Crystal  Symmetry  Case  Functional  Transition level below conduction band (+4/+3) [eV]
Ruddlesden-Popper Sr2TiO4  I4/mmm  interstitial Ti  DD-RSH-CAM  0.48